DFT results

RuGaAl in Fdd2, No. 43; HSE06; heat of formation: -0.74 eV atom⁻¹
InGaTe2 in P63mc; HSE06; heat of formation: -0.44 eV atom⁻¹